Calculated properties

Crystal; System; Theory; Remark; Infrared intensity (per cell, field normal to the surface) [km/mol]
alpha-cristobalite SiO₂ (101) surface carrying 4.9 × 10¹⁴ single silanols/cm²; "band of the Si-O stretch of OH bonded to Si (mixed with the motion of the slab's own bonds; bend of OH bonded to Si; the higher in wavenumber of 2 such; 3 modes per cell) at the reacting site before the step O-SiMe3* + [AlMe2(OiPr)]2 → O-Al2Me3(OiPr)2* + SiMe4 (earlier: SiMe3(NMe2) binds at O-H and loses NMe2 as HNMe2), supercell cross-section 1.6 nm²"; rev-vdW-DF2; not checked against measurements; 11